Computed values

compound & symmetry & functional & result & measured \\
\hline
WAsO$_4$ & Pmc2$_1$ & r²SCAN+rVV10 & volume 15.2 Å³ per atom & - \\
Mn$_3$BN & Cmcm & r2SCAN & magnetic moment 0.00 μB per atom & - \\
Al$_4$NiCo$_3$Mn & Cmmm & r2SCAN & largest atomic moment 3.44 μB; magnetisation 0.00 T; size of the spin polarisation at Fermi level 0.00 %; lead of parallel spins over the best other order -54 meV per magnetic atom & - \\
VGa$_2$CoTe$_6$ & Pc & r²SCAN+rVV10 & formation energy -0.31 eV per atom & - \\
SnCo$_4$ & I4/m & r2SCAN & volume 12.8 Å³ per atom & - \\
Co$_3$Si & I$\bar{4}$ & r2SCAN & calculated band gap 0.00 eV & Co3Si (phase not stated): band gap = 0 eV (metallic, no gap) \\
VSb$_2$Se$_7$ & P$\bar{1}$ & r²SCAN+rVV10 & calculated band gap 0.44 eV & - \\
Mn$_6$N & C2/m & PBEsol+DMFT at 600 K with a fixed double counting & magnetic ions' share of the states at the poorer edge of the gap by DMFT, taken as 0 if there is no gap or a wide band sets it 0.00 % & - \\